DFT results

orthorhombic magnesium tantalate (Pbcn, orthorhombic)
functional: DFT-r2SCAN
mean onsite force constant of the magnesium atoms: 145 N/m
mean onsite force constant of the tantalum atoms: 578 N/m
mean onsite force constant of the oxygen atoms: 254 N/m

Fr4Br3Cl (Pm-3m)
functional: r2SCAN+rVV10
mean onsite force constant of the francium atoms: 26 N/m
mean onsite force constant of the bromine atoms: 26 N/m
mean onsite force constant of the chlorine atoms: 17 N/m

monoclinic PdPtF6 (P2_1/c, monoclinic)
functional: DFT-r2SCAN
mean onsite force constant of the palladium atoms: 213 N/m
mean onsite force constant of the platinum atoms: 807 N/m
mean onsite force constant of the fluorine atoms: 155 N/m

monoclinic cesium sodium hexacyanocobaltate(III) (P2_1/c, monoclinic)
functional: DFT-r2SCAN
mean onsite force constant of the cesium atoms: 19 N/m
mean onsite force constant of the sodium atoms: 49 N/m
mean onsite force constant of the cobalt atoms: 597 N/m
mean onsite force constant of the carbon atoms: 740 N/m
mean onsite force constant of the nitrogen atoms: 625 N/m

Y2CdS4 thiospinel
functional: r2SCAN+rVV10
mean onsite force constant of the yttrium atoms: 146 N/m
mean onsite force constant of the cadmium atoms: 82 N/m
mean onsite force constant of the sulfur atoms: 112 N/m

calcite-type ScBO3 (R-3c)
functional: DFT-r2SCAN
mean onsite force constant of the scandium atoms: 231 N/m
mean onsite force constant of the boron atoms: 609 N/m
mean onsite force constant of the oxygen atoms: 325 N/m

monoclinic Al(OH)2I·2H2O (C2/c, monoclinic)
functional: r2SCAN+rVV10
mean onsite force constant of the aluminum atoms: 367 N/m
mean onsite force constant of the oxygen atoms: 534 N/m
mean onsite force constant of the hydrogen atoms: 265 N/m
mean onsite force constant of the iodine atoms: 36 N/m

monoclinic perovskite bismuth scandate
functional: DFT-r2SCAN
mean onsite force constant of the bismuth atoms: 215 N/m
mean onsite force constant of the scandium atoms: 234 N/m
mean onsite force constant of the oxygen atoms: 159 N/m

benitoite-type TlGe3TaO9
functional: DFT-r2SCAN
mean onsite force constant of the thallium atoms: 20 N/m
mean onsite force constant of the germanium atoms: 596 N/m
mean onsite force constant of the tantalum atoms: 517 N/m
mean onsite force constant of the oxygen atoms: 282 N/m

orthorhombic ordered TiGe0.5Si1.5 (C222_1, orthorhombic)
functional: DFT-r2SCAN
mean onsite force constant of the titanium atoms: 218 N/m
mean onsite force constant of the germanium atoms: 145 N/m
mean onsite force constant of the silicon atoms: 132 N/m

tetragonal SrRuO4 (I4_1/amd, tetragonal)
functional: DFT-r2SCAN
mean onsite force constant of the strontium atoms: 108 N/m
mean onsite force constant of the ruthenium atoms: 690 N/m
mean onsite force constant of the oxygen atoms: 218 N/m

orthorhombic Y2PdO4 (Pbca, orthorhombic)
functional: DFT-r2SCAN
mean onsite force constant of the yttrium atoms: 236 N/m
mean onsite force constant of the palladium atoms: 287 N/m
mean onsite force constant of the oxygen atoms: 184 N/m

monoclinic CrNb2S6 (C2/m, monoclinic)
functional: r2SCAN+rVV10
mean onsite force constant of the chromium atoms: 176 N/m
mean onsite force constant of the niobium atoms: 156 N/m
mean onsite force constant of the sulfur atoms: 149 N/m

double perovskite NiMnSc2O6
functional: r2SCAN+U
mean onsite force constant of the nickel atoms: 233 N/m
mean onsite force constant of the manganese atoms: 486 N/m
mean onsite force constant of the scandium atoms: 215 N/m
mean onsite force constant of the oxygen atoms: 214 N/m

Li(O2)4 (R-3m)
functional: DFT-r2SCAN
mean onsite force constant of the lithium atoms: 35 N/m
mean onsite force constant of the oxygen atoms: 337 N/m

monoclinic aluminum chloride (C2/m, monoclinic)
functional: r2SCAN+rVV10
mean onsite force constant of the aluminum atoms: 173 N/m
mean onsite force constant of the chlorine atoms: 107 N/m